DFT results

formula, space group, method, result
Ni₇Mo₉P₆, "P1̄, No. 2", DFT-r2SCAN, ΔE_f -0.46 eV per atom
RbGaSe2, C2/c, DFT-HSE06, computed bandgap energy 3.37 eV